crystal; space group; system; experiment; functional; result
ordered Ga₀.₅Al₀.₅N; P3m1; P3m1 order with 33% unlike pairs; -; HSE06@PBE; computed band gap 4.05 eV
tetragonal O₂Zr; -; -; static permittivity 26 (tetragonal, ceramic, 298 K, at 100 kHz); GGA-PBE; ε(0) 92.2